{"formula": "orthorhombic Cu2GaYO4", "sg": "Imm2", "xc": "SOGGA11", "remark": "doubtful: it includes the strain energy of another functional's geometry", "ΔH_mix relative to YCuO2 (P63/mmc) and GaCuO2 (P63/mmc) [meV per atom]": 83.99}